Simulation summary

Q: What does TM give for a copper-for-nickel substitution (next to 6 Au, 2 In and 3 Ni) in Ni2AuIn2 (P3m1) (1 in every 12 substituted)?
A: The N(E) within ~0.4 eV of EF is 0.538 states/eV per atom.

Q: What does PET-OMAD-S (machine-learned potential) give for a neutral Zr vacancy (8-fold site) in Zr3CoSi3 (C2/m) (42-atom cell, from the pure elements)?
A: The E_f is 3.7 eV.

Q: What does DFT-LDA give for a (111)-oriented surface of Sc6In2N (Fm-3m) (5.1-Å-thick slab)?
A: The vacuum work function is 4.1 eV.

Task: estimate the DFT (PBEsol) result for a neutral zinc monovacancy (site 2 of 3) in SrMg2Zn9 (C2/m) (supercell size: 36 atoms, reference: pure elements).
Answer: E_f 0.4 eV

Task: estimate the GAM result for the (100) surface of Sc2S2Se (Immm) (11.1 Å film).
Answer: EA 3.9 eV

Task: estimate the r2SCAN meta-GGA result for a neutral oxygen monovacancy in InSb2O4Br (P4/mmm) (supercell size: 32 atoms, reference: pure elements).
Answer: E_f 4.4 eV

Q: What does r2SCAN meta-GGA give for a phosphorus-for-sulfur substitution in Hf4SeS (P-6m2) (1 in every 4 substituted)?
A: The N(E) within ~0.4 eV of EF is 0.325 states/eV per atom.

Task: estimate the DFT (PBEsol) result for MgZnO2 (Pmmn).
Answer: formation energy -2.1 eV per atom